{"compound": "aqueous reaction of water with the B2O3 model cluster B(OH)2-OB(OH)2 that breaks the B–O bond", "system": "microsolvated by 3 additional waters, in pure water, associative channel", "method": "r²SCAN-D4/SMD//B3LYP-D4", "remark": "this method missed its lab check", "activation free energy at 25 °C (largest rise from the reactants or any earlier minimum) [kJ mol⁻¹]": 43.7, "base-10 logarithm of the per-bond Eyring rate (s⁻¹) in neat water at 25 °C": 5.1}
{"compound": "the first transition state in the aqueous cleavage of the Si-N bond of Si(OSi(OH)3)(OH)2-NHSiH3 (a cluster model of nitride with silica on it) by water (helped by H3PO4)", "system": "3 further explicit waters, etchant at 1 mol/L, associative path; at this point: Si-O forms", "method": "ωB97M-V/SMD//B3LYP-D4", "bond order (Wiberg) of the Si–N linkage to the departing fragment": 0.53, "intrinsic atomic orbital (IAO) charge on the Si center [e]": 1.89, "IAO charge on the leaving N [e]": -0.95, "WBI of the forming Si–O bond": 0.18}
{"compound": "amorphous In-Ga-Zn oxide (In:Ga:Zn = 3:1:1)", "system": "O atom (bonded to 3 In and 1 Ga; 1.86 Å from the defect) at an O vacancy (charge +2; the missing O was bonded to 2 In and 1 Ga; nearest metals Ga at 1.9 Å, In at 2.2 Å, In at 2.2 Å, In at 3.4 Å and In at 3.8 Å)", "method": "DFT (r2SCAN)", "remark": "not checked against measurements; a learned potential made the glass; includes a lasting rearrangement of the glass; without the cell's charged background, about 0.2 eV higher per unit of positive charge; with the core hole its sign may differ", "initial-state contribution to the O 1s binding energy shift from the average over O atoms in the defect-free film [eV]": 0.99, "initial-state chemical shift of the O 1s XPS binding energy from the same atom's defect-free value [eV]": 0.56}
{"compound": "4-formula-unit SrTiO3 perovskite supercell with 1 Zr substituted for Ti", "system": "coherently strained (001) film, biaxial ε_∥ = -3%, P4 symmetry, referred to pseudocubic axes with b ≥ a", "method": "PBEsol on r²SCAN+rVV10 geometries", "remark": "this method missed its lab check; for one orientation of the dopants", "clamped-ion permittivity ε_∞,a": 5.74, "ε^∞_bb": 5.74, "optical-frequency dielectric constant for E ∥ c": 5.34}
{"compound": "Be-doped tetragonal (P42/nmc) Hf0.5Zr0.5O2 with Be on 3.12% of cation sites and compensating vacancies on 1.56% of O sites", "system": "-2% biaxial strain relative to the polar phase's (001) plane, lowest-energy orientation for this phase, one Zr16Hf15BeO63 SQS cell", "method": "r²SCAN+rVV10", "effective number of nearest neighbors of Be": 3.9, "mean interatomic distance from Be to its bonded neighbors [Å]": 1.659, "effective number of nearest neighbors of Hf": 6.7, "mean interatomic distance from Hf to its bonded neighbors [Å]": 2.124, "effective number of nearest neighbors of Zr": 6.7, "mean interatomic distance from Zr to its bonded neighbors [Å]": 2.138}
{"compound": "amorphous In-Ga-Zn oxide (In:Ga:Zn = 1:3:2)", "system": "O atom (bonded to 1 In and 2 Zn; 4.00 Å from the defect) at interstitial H (charge +1; as a hydroxyl; nearest metals Ga at 2.5 Å, In at 2.6 Å, Zn at 2.7 Å, Ga at 2.9 Å and Ga at 3.3 Å)", "method": "HSE06 on r²SCAN geometries", "remark": "such values missed their lab check; a learned potential made the glass", "oxygen-17 quadrupolar coupling C_Q [MHz]": 4.67}
{"compound": "polar dissociation of an isolated TeCl4 molecule to TeCl3⁺ and Cl⁻ by electron impact", "method": "r²SCAN-D4//ωB97X-D3(BJ)", "remark": "not checked against measurements", "thermochemical threshold at 0 K [eV]": 6.83}
{"compound": "OH-terminated α-cristobalite SiO2(101) bearing 4.9 single Si–OH groups per square nanometer", "system": "C atom (in C10H23MoN3; bonded to 3 H and C; one of 6 alike) of the adsorbed product of the step O-Mo(NtBu)2(NMe2)* + O → O-Mo(NtBu)2(NMeCH2)* + OH (earlier: Mo(NtBu)2(NMe2)2 binds at O-H and loses NMe2 as HNMe2), adsorption density 0.61 nm⁻²", "method": "HSE06 ΔSCF on r²SCAN+rVV10 geometries", "remark": "not checked against measurements; the product may have lower forms", "core-level C 1s binding-energy shift (relative to C bonded to 3 H and C in gaseous Mo(NtBu)2(NMe2)2) [eV]": 0.02}
{"compound": "surface-fluorinated rutile-type SnO2(110) with an areal F density of 9.3 nm⁻²", "system": "reaction Sn* + 4 F* + 2 HCOOH(g) → Sn vacancy + SnF2(HCOO)2(g) + 2 HF(g) at a top Sn atom (originally bonded to 5 O and 1 F), surface area of 1.29 nm² per cell", "method": "ωB97M-V//r²SCAN+rVV10", "remark": "r2SCAN+rVV10 missed its lab check on which materials etch; sensitive to the slab's thickness", "overall reaction energy per removed atom [eV]": 5.50}
{"compound": "clean (100)-oriented TiN surface", "system": "full inhibitor layer of (dimethylamino)trimethylsilane (bound by SiMe3(NMe2) → SiC5H14N* + ½ H2), 1.78 nm² supercell, coverage of 2.2 molecules/nm²", "method": "RPBE//r²SCAN+rVV10", "remark": "r2SCAN+rVV10 missed its lab check on layers' densities and losses; its electronic state is in doubt; this layer may not form", "mean ΔE_rxn per molecule [eV]": 1.32, "energy change on re-adsorption of the most loosely bound inhibitor molecule [eV]": 1.75}
{"compound": "vacuum-separated Hf0.5Zr0.5O2 (001) slab containing 2 cation planes and constructed from the non-centrosymmetric orthorhombic structure (space group Pca2_1)", "system": "polarized along c, alternating planes of hafnium and zirconium, F⁻ attached to the positive face and fluorine substituted for oxygen on the negative face, 1 of each per 26 Å²", "method": "r²SCAN+rVV10", "remark": "not checked against measurements; it may have no barrier to the lower form; only metastable", "percent change in the distance between cation planes 1 and 2 with respect to the bulk (counting from the positively polarized surface) [%]": -9.4}
{"compound": "wurtzite AlN", "system": "Sc substituting for Al, charge state 0, 1×10²⁰ defects per cm³", "method": "r²SCAN + T-matrix and Boltzmann transport", "remark": "this method missed its lab check", "phonon thermal conductivity normal to the c-axis at 300 K [W/(m K)]": 205, "κ_ph(300 K) along c [W/(m K)]": 191}
{"compound": "an N vacancy near the interface of Si3N4 on the polar faces of GaN", "system": "1.5 Å into the amorphous Si3N4 from interface 1, the Ga face, (0001), of GaN against Si3N4, at a site bonded to 1 Ga + 2 Si", "method": "hybrid DFT (HSE06)", "remark": "one site in one model; the defect moves or rebonds away from this site", "net spin magnetic moment in charge state 0 [μB]": 1, "minimum Si–Si distance across the vacancy (q = 0) [Å]": 2.44, "largest atomic Hirshfeld spin population, on Ga, charge state 0 [μB]": 0.42}
{"compound": "interstitial H near the monoclinic HfO2(001)/amorphous SiO2 interface", "system": "0.6 Å into the monoclinic HfO2 from interface 2, bonded to 1 O at charge +2, bonded to 1 Hf + 1 Si at charge -1", "method": "DFT (r2SCAN)", "remark": "one site in one model; shallow levels aren't counted; its depth differs with its charge", "lowest-formation-energy charge state at the VBM of monoclinic HfO2 [e]": 1, "stable charge with the Fermi level at the CBM of monoclinic HfO2 [e]": -1}
{"compound": "gas-phase dissociative electron attachment e⁻ + GeMe3(Me-amd) → GeMe2(Me-amd) + CH3⁻", "system": "Me-amd: N,N'-dimethylacetamidinato", "method": "PBE0-D3(BJ)//ωB97X-D3(BJ)", "remark": "not checked against measurements", "thermochemical threshold at 0 K [eV]": 3.37}
{"compound": "In-Ga-Zn oxide (amorphous, 1:1:4 metal atomic ratio)", "system": "Zn atom (neighbours O at 1.88, 1.95, 1.99 and 2.00 Å; nearest metal Zn at 2.70 Å; 3.9 Å from the defect) at interstitial H (charge +1; as a hydroxyl; nearest metals Zn at 2.5 Å, In at 2.6 Å, Ga at 2.7 Å, In at 2.8 Å and Zn at 2.9 Å)", "method": "HSE06 ΔSCF on r²SCAN geometries", "remark": "not checked against measurements; a learned potential made the glass; without the cell's charged background, about 0.2 eV higher per unit of positive charge", "ΔE_B(Zn 2p) with respect to the pristine-film Zn average [eV]": -0.56}